Relaxed structures from a DFT study of Al on C's site at the 30° Shockley partial in C (Fd-3m)

They can include metastable forms and reference structures, such as a clean host or a free molecule. Learned potentials proposed many of the starting structures, and made any amorphous part.

The defect in the dipole's cell (AlC575, net moment 1 μB), relaxed in r2SCAN:
576
Lattice="13.4648 -12.3769 0.6472 12.7765 12.3769 -0.4994 0 0 10.0687" pbc="T T T"
C 7.862 4.344 -0.152
C 7.862 5.899 -0.166
C 10.814 3.85 -0.055
C 16.619 4.385 -0.079
C 12.258 5.908 -0.051
C 16.61 5.915 -0.088
C 9.333 6.425 -0.102
C 18.055 6.433 -0.13
C 9.348 7.98 -0.083
C 9.402 1.78 -0.023
C 13.773 1.801 0.009
C 10.848 2.309 -0.017
C 15.208 2.323 -0.015
C 15.18 3.862 -0.046
C 12.267 4.367 -0.044
C 13.712 6.422 -0.048
C 13.723 7.961 -0.031
C 10.828 8.485 -0.031
C 15.172 8.471 -0.042
C 10.889 10.031 0.03
C 15.197 10.01 -0.004
C 12.348 10.545 0.048
C 8.116 -0.294 0.133
C 12.395 -0.262 0.082
C 9.507 0.236 0.075
C 8.141 -1.855 0.205
C 18.378 -4.367 0.308
C 6.736 -3.942 0.311
C 6.735 -2.456 0.302
C 5.281 -4.429 0.373
C 19.855 -3.843 0.379
C 19.854 -2.257 0.361
C 3.854 -1.861 0.47
C 21.4 -1.761 0.616
C 3.886 -0.283 0.562
C 2.506 0.25 0.626
C 2.629 1.814 0.744
C 25.887 -0.262 0.771
C 24.471 0.271 0.808
C 4.13 2.315 0.806
C 21.514 -0.21 0.872
C 4.161 3.861 0.865
C 21.67 2.394 0.994
C 21.683 3.916 1.008
C 5.644 4.354 0.98
C 7.123 6.439 1.049
C 20.232 1.907 1.112
C 8.609 3.836 1.143
C 18.788 4.413 1.107
C 18.782 5.932 1.104
C 6.026 -0.438 1.202
C 7.183 1.741 1.156
C 15.946 1.814 1.243
C 8.64 2.29 1.189
C 17.373 2.346 1.198
C 13.002 3.854 1.224
C 17.35 3.882 1.167
C 10.072 4.362 1.182
C 14.448 4.372 1.213
C 10.065 5.911 1.173
C 14.438 5.909 1.205
C 11.529 6.423 1.204
C 15.885 6.424 1.184
C 11.543 7.967 1.225
C 15.891 7.955 1.195
C 13.006 8.479 1.24
C 14.571 -0.255 1.328
C 18.891 -0.202 1.312
C 11.655 0.251 1.331
C 16.002 0.27 1.301
C 11.592 1.794 1.265
C 13.034 2.314 1.256
C 13.047 10.023 1.286
C 14.5 10.537 1.285
C 11.754 -10.538 1.388
C 13.209 -10.026 1.389
C 13.24 -8.484 1.431
C 14.702 -7.975 1.447
C 11.786 -4.375 1.45
C 13.23 -3.86 1.439
C 13.192 -2.318 1.405
C 10.285 -1.816 1.416
C 14.631 -1.8 1.397
C 10.225 -0.273 1.359
C 7.347 0.2 1.351
C 10.351 -7.956 1.471
C 10.353 -6.425 1.48
C 14.711 -6.431 1.465
C 11.8 -5.912 1.46
C 16.174 -5.921 1.496
C 16.164 -4.373 1.484
C 8.885 -3.882 1.495
C 17.627 -3.852 1.524
C 8.86 -2.346 1.463
C 17.591 -2.303 1.475
C 19.054 -1.751 1.517
C 20.217 0.435 1.461
C 19.118 -6.456 1.622
C 7.456 -5.935 1.558
C 7.45 -4.416 1.555
C 6.01 -1.91 1.55
C 20.597 -4.368 1.689
C 4.559 -3.917 1.657
C 4.575 -2.394 1.673
C 22.082 -3.869 1.806
C 4.739 0.212 1.795
C 22.118 -2.32 1.87
C 23.625 -1.818 1.933
C 1.788 -0.271 1.868
C 0.37 0.26 1.905
C 23.744 -0.252 2.046
C 22.36 0.281 2.107
C 4.865 1.763 2.06
C 22.391 1.859 2.198
C 6.386 2.244 2.305
C 6.385 3.82 2.288
C 20.959 4.427 2.29
C 7.857 5.916 2.344
C 19.504 2.454 2.358
C 19.502 3.94 2.351
C 7.859 4.35 2.359
C 16.621 4.386 2.437
C 16.611 5.916 2.429
C 9.328 6.43 2.413
C 18.057 6.433 2.387
C 9.34 7.985 2.435
C 18.118 0.294 2.524
C 9.394 1.778 2.496
C 13.775 1.802 2.524
C 18.093 1.856 2.453
C 10.845 2.306 2.501
C 15.21 2.324 2.5
C 10.812 3.849 2.462
C 15.181 3.863 2.47
C 12.267 4.367 2.473
C 12.258 5.908 2.466
C 13.713 6.422 2.469
C 13.725 7.962 2.485
C 10.818 8.488 2.484
C 15.178 8.473 2.475
C 10.858 10.033 2.537
C 15.212 10.015 2.511
C 13.915 -10.55 2.634
C 12.4 -0.261 2.597
C 16.724 -0.239 2.581
C 9.468 0.237 2.606
C 13.831 0.259 2.576
C 12.332 10.547 2.56
C 11.05 -10.012 2.673
C 15.387 -10.036 2.657
C 11.071 -8.473 2.709
C 15.424 -8.493 2.707
C 12.521 -7.965 2.699
C 12.527 -6.426 2.714
C 13.98 -5.915 2.717
C 9.616 -4.387 2.741
C 13.967 -4.373 2.707
C 11.054 -3.865 2.708
C 15.419 -3.858 2.718
C 11.021 -2.326 2.675
C 15.379 -2.315 2.676
C 8.118 -1.836 2.727
C 12.453 -1.805 2.651
C 16.825 -1.788 2.682
C 8.024 -0.303 2.661
C 16.898 -7.99 2.756
C 8.183 -6.435 2.793
C 16.91 -6.438 2.774
C 9.627 -5.917 2.751
C 18.381 -5.927 2.841
C 18.378 -4.363 2.823
C 6.717 -3.899 2.832
C 6.702 -2.355 2.824
C 5.278 -4.42 2.891
C 19.856 -3.834 2.893
C 19.858 -2.264 2.862
C 3.889 -1.86 2.984
C 21.4 -1.777 3.117
C 3.992 -0.303 3.066
C 2.554 0.245 3.125
C 20.269 0.433 3.17
C 25.872 -0.262 3.295
C 21.583 -0.221 3.323
C 24.451 0.269 3.332
C 2.641 1.81 3.255
C 4.135 2.307 3.318
C 4.163 3.858 3.378
C 20.256 1.905 3.535
C 21.678 2.399 3.49
C 21.686 3.918 3.519
C 5.644 4.354 3.494
C 18.787 4.416 3.634
C 18.782 5.933 3.629
C 7.12 6.441 3.565
C 18.96 -0.195 3.749
C 7.161 1.734 3.682
C 8.632 2.284 3.706
C 17.368 2.355 3.713
C 8.605 3.833 3.657
C 13.003 3.854 3.74
C 17.347 3.886 3.686
C 10.07 4.361 3.697
C 14.448 4.372 3.73
C 10.063 5.911 3.688
C 14.438 5.908 3.722
C 11.528 6.423 3.719
C 15.884 6.422 3.702
C 11.542 7.967 3.739
C 15.889 7.952 3.714
C 14.565 -0.254 3.849
C 11.659 0.251 3.84
C 15.991 0.272 3.822
C 11.594 1.795 3.78
C 15.942 1.817 3.763
C 13.035 2.314 3.772
C 13.006 8.479 3.754
C 13.046 10.022 3.794
C 14.502 10.537 3.794
C 11.748 -10.54 3.908
C 13.206 -10.026 3.908
C 13.238 -8.484 3.948
C 13.189 -2.318 3.919
C 10.287 -1.816 3.928
C 14.625 -1.8 3.908
C 10.232 -0.272 3.866
C 7.27 0.199 3.936
C 10.352 -7.955 3.986
C 14.701 -7.974 3.964
C 10.354 -6.425 3.997
C 14.711 -6.43 3.982
C 11.8 -5.912 3.977
C 16.175 -5.919 4.012
C 11.786 -4.375 3.967
C 16.164 -4.37 3.999
C 8.886 -3.883 4.006
C 13.229 -3.86 3.956
C 17.628 -3.846 4.037
C 8.861 -2.346 3.975
C 17.591 -2.293 3.979
C 19.07 -1.738 3.985
C 19.117 -6.455 4.137
C 7.456 -5.935 4.068
C 7.451 -4.416 4.062
C 20.591 -4.363 4.21
C 4.554 -3.92 4.18
C 4.565 -2.401 4.209
C 5.984 -1.907 4.161
C 22.074 -3.865 4.331
C 22.106 -2.314 4.393
C 1.798 -0.272 4.372
C 4.659 0.217 4.378
C 0.379 0.259 4.409
C 23.607 -1.814 4.452
C 5.971 -0.435 4.525
C 23.695 -0.248 4.579
C 22.254 0.3 4.635
C 4.843 1.772 4.588
C 22.356 1.858 4.716
C 6.378 2.255 4.824
C 6.381 3.82 4.804
C 20.961 4.419 4.806
C 19.535 2.355 4.87
C 19.522 3.898 4.863
C 7.861 4.345 4.872
C 7.861 5.9 4.854
C 16.61 5.915 4.947
C 9.33 6.426 4.928
C 18.055 6.433 4.904
C 18.189 0.337 5.008
C 9.402 1.78 5.01
C 13.772 1.802 5.042
C 18.107 1.851 4.952
C 10.848 2.309 5.017
C 15.207 2.324 5.018
C 10.813 3.851 4.978
C 15.179 3.863 4.987
C 12.267 4.367 4.99
C 16.619 4.386 4.955
C 12.258 5.909 4.983
C 13.712 6.422 4.986
C 9.343 7.983 4.952
C 13.722 7.961 5.002
C 10.823 8.487 4.997
C 15.172 8.471 4.992
C 10.876 10.032 5.043
C 15.197 10.009 5.029
C 13.919 -10.55 5.146
C 12.394 -0.261 5.116
C 16.75 -0.233 5.076
C 9.507 0.236 5.109
C 13.825 0.258 5.094
C 12.342 10.546 5.067
C 11.037 -10.017 5.191
C 15.389 -10.038 5.171
C 11.065 -8.476 5.226
C 15.424 -8.495 5.221
C 12.519 -7.967 5.217
C 12.526 -6.427 5.231
C 13.98 -5.915 5.234
C 13.967 -4.373 5.224
C 11.053 -3.864 5.226
C 15.418 -3.857 5.233
C 11.019 -2.325 5.193
C 15.367 -2.31 5.179
C 8.141 -1.855 5.24
C 12.453 -1.805 5.168
C 16.798 -1.785 5.177
C 8.116 -0.294 5.167
C 16.898 -7.993 5.271
C 8.181 -6.434 5.31
C 16.908 -6.44 5.289
C 9.626 -5.917 5.268
C 9.614 -4.385 5.258
C 18.372 -4.363 5.339
C 6.736 -3.942 5.345
C 6.735 -2.456 5.337
C 18.379 -5.93 5.357
C 5.281 -4.429 5.408
C 19.839 -3.832 5.413
C 19.812 -2.233 5.354
C 3.853 -1.861 5.503
C 3.886 -0.283 5.596
C 21.379 -1.757 5.652
C 2.506 0.249 5.659
C 25.885 -0.262 5.799
C 24.467 0.271 5.835
C 2.628 1.813 5.777
C 4.128 2.313 5.839
C 21.507 -0.21 5.908
C 4.158 3.857 5.898
C 21.668 2.395 6.024
C 21.682 3.916 6.04
C 5.642 4.35 6.011
C 20.231 1.908 6.146
C 18.787 4.413 6.142
C 18.782 5.932 6.139
C 7.13 6.414 6.068
C 6.026 -0.438 6.236
C 7.183 1.742 6.19
C 8.639 2.291 6.222
C 17.372 2.349 6.228
C 8.609 3.837 6.174
C 17.349 3.882 6.201
C 10.071 4.362 6.215
C 14.449 4.372 6.247
C 10.065 5.911 6.206
C 14.438 5.909 6.239
C 11.529 6.424 6.237
C 15.885 6.423 6.219
C 15.891 7.954 6.23
C 18.85 -0.159 6.285
C 16 0.274 6.33
C 11.592 1.794 6.3
C 15.944 1.816 6.277
C 13.035 2.314 6.29
C 13.003 3.854 6.258
C 11.543 7.969 6.257
C 13.006 8.479 6.272
C 13.043 10.023 6.315
C 14.498 10.537 6.316
C 11.753 -10.538 6.419
C 13.208 -10.027 6.421
C 13.194 -2.317 6.438
C 14.633 -1.798 6.426
C 18.902 -1.645 6.38
C 10.226 -0.273 6.393
C 14.571 -0.254 6.361
C 7.347 0.201 6.386
C 11.656 0.251 6.366
C 13.239 -8.484 6.464
C 10.351 -7.956 6.504
C 14.701 -7.976 6.481
C 10.353 -6.425 6.514
C 14.71 -6.431 6.498
C 11.8 -5.912 6.494
C 16.172 -5.923 6.529
C 11.787 -4.375 6.484
C 16.164 -4.371 6.517
C 8.886 -3.882 6.529
C 13.232 -3.859 6.473
C 8.86 -2.345 6.498
C 17.543 -2.279 6.461
C 10.286 -1.816 6.451
C 20.208 0.431 6.484
C 7.456 -5.935 6.593
C 7.45 -4.416 6.589
C 17.624 -3.848 6.552
C 6.01 -1.91 6.585
C 19.114 -6.466 6.652
C 20.598 -4.413 6.727
C 4.558 -3.917 6.691
C 4.574 -2.394 6.707
C 4.738 0.211 6.829
C 22.088 -3.875 6.852
C 22.165 -2.31 6.918
C 1.786 -0.272 6.9
C 0.369 0.258 6.937
C 23.648 -1.817 6.951
C 23.752 -0.248 7.074
C 22.374 0.305 7.137
C 4.864 1.762 7.094
C 22.397 1.868 7.225
C 6.385 2.243 7.339
C 6.385 3.817 7.322
C 20.959 4.426 7.324
C 19.504 2.451 7.393
C 19.503 3.938 7.386
C 7.861 4.346 7.394
C 7.862 5.904 7.381
C 9.332 6.425 7.449
C 18.057 6.432 7.422
C 18.111 0.303 7.55
C 9.394 1.779 7.531
C 18.092 1.857 7.489
C 10.845 2.306 7.535
C 15.211 2.323 7.536
C 10.812 3.849 7.496
C 15.181 3.862 7.505
C 12.267 4.367 7.508
C 16.622 4.384 7.473
C 12.258 5.909 7.5
C 16.612 5.915 7.464
C 13.713 6.422 7.503
C 9.349 7.981 7.473
C 13.724 7.963 7.519
C 10.825 8.487 7.519
C 15.177 8.473 7.508
C 15.21 10.014 7.544
C 12.402 -0.261 7.633
C 16.72 -0.235 7.615
C 9.468 0.238 7.64
C 13.833 0.258 7.611
C 13.776 1.801 7.56
C 10.873 10.033 7.574
C 12.337 10.546 7.593
C 13.913 -10.551 7.667
C 11.053 -10.007 7.705
C 15.384 -10.039 7.691
C 11.073 -8.471 7.742
C 15.42 -8.499 7.74
C 12.522 -7.964 7.733
C 12.528 -6.425 7.748
C 13.969 -4.373 7.742
C 11.055 -3.865 7.743
C 11.023 -2.325 7.71
C 15.38 -2.312 7.712
C 12.457 -1.805 7.686
C 16.818 -1.779 7.708
C 8.024 -0.302 7.695
C 16.891 -8 7.789
C 16.9 -6.456 7.807
C 8.183 -6.436 7.827
C 9.628 -5.917 7.785
C 13.981 -5.914 7.752
C 9.617 -4.387 7.775
C 15.422 -3.857 7.753
Al 19.964 -2.224 7.758
C 8.119 -1.836 7.761
C 18.359 -5.957 7.874
C 5.278 -4.42 7.926
C 18.372 -4.411 7.865
C 6.717 -3.899 7.867
C 6.702 -2.355 7.858
C 19.845 -4.032 7.963
C 3.888 -1.86 8.018
C 3.991 -0.303 8.1
C 21.627 -1.689 8.243
C 2.553 0.244 8.159
C 20.285 0.422 8.206
C 25.876 -0.262 8.329
C 2.64 1.808 8.289
C 21.647 -0.182 8.374
C 24.458 0.27 8.367
C 4.134 2.305 8.352
C 4.162 3.854 8.413
C 21.681 2.4 8.525
C 5.643 4.347 8.531
C 20.257 1.901 8.569
C 21.687 3.918 8.554
C 7.134 6.413 8.62
C 7.161 1.734 8.717
C 8.632 2.285 8.742
C 8.605 3.833 8.695
C 17.349 3.882 8.725
C 10.071 4.36 8.733
C 18.787 4.413 8.669
C 10.065 5.908 8.724
C 18.782 5.932 8.664
C 15.884 6.422 8.736
C 15.889 7.952 8.748
C 18.962 -0.2 8.786
C 11.594 1.795 8.815
C 15.944 1.814 8.801
C 13.035 2.314 8.807
C 17.371 2.346 8.754
C 13.003 3.854 8.775
C 14.449 4.371 8.764
C 14.438 5.908 8.757
C 11.53 6.422 8.755
C 11.545 7.967 8.775
C 13.008 8.479 8.79
C 13.047 10.022 8.833
C 14.502 10.537 8.83
C 11.75 -10.538 8.942
C 13.206 -10.026 8.942
C 14.633 -1.799 8.949
C 10.233 -0.272 8.901
C 14.569 -0.255 8.888
C 11.66 0.251 8.875
C 15.996 0.27 8.861
C 13.239 -8.483 8.983
C 10.353 -7.955 9.02
C 14.7 -7.976 8.999
C 10.354 -6.425 9.031
C 14.71 -6.431 9.017
C 11.801 -5.912 9.011
C 16.173 -5.924 9.048
C 11.787 -4.375 9.001
C 16.165 -4.373 9.037
C 8.886 -3.883 9.04
C 13.232 -3.859 8.991
C 8.862 -2.346 9.009
C 13.194 -2.318 8.957
C 17.586 -2.297 9.031
C 10.288 -1.816 8.962
C 7.27 0.199 8.97
C 7.456 -5.936 9.102
C 7.451 -4.417 9.096
C 17.63 -3.861 9.078
C 19.116 -6.469 9.176
C 4.554 -3.92 9.214
C 4.564 -2.401 9.243
C 5.984 -1.907 9.195
C 18.96 -1.686 9.215
C 20.599 -4.413 9.252
C 22.091 -3.869 9.365
C 1.798 -0.273 9.407
C 4.659 0.217 9.413
C 0.38 0.259 9.445
C 22.188 -2.3 9.458
C 23.653 -1.817 9.521
C 5.97 -0.435 9.559
C 23.713 -0.244 9.624
C 4.843 1.771 9.624
C 22.279 0.325 9.679
C 22.365 1.868 9.757
C 6.382 3.819 9.843
C 20.962 4.417 9.841
C 6.378 2.254 9.86
C 19.537 2.35 9.906
C 19.522 3.896 9.898
C 18.115 1.84 10.002
C 16.758 -0.242 10.123
C 13.827 0.257 10.13
C 18.199 0.308 10.079
C 13.919 -10.55 10.181
C 11.042 -10.011 10.228
C 15.389 -10.038 10.206
C 11.02 -2.325 10.227
C 15.375 -2.314 10.233
C 12.453 -1.805 10.204
C 16.812 -1.789 10.245
C 11.068 -8.474 10.261
C 15.424 -8.495 10.256
C 12.52 -7.966 10.252
C 16.899 -7.994 10.306
C 8.181 -6.435 10.345
C 12.527 -6.426 10.266
C 16.909 -6.441 10.325
C 9.626 -5.918 10.303
C 13.98 -5.915 10.269
C 9.614 -4.386 10.292
C 13.967 -4.374 10.26
C 11.053 -3.865 10.26
C 15.42 -3.859 10.272
C 18.381 -5.933 10.394
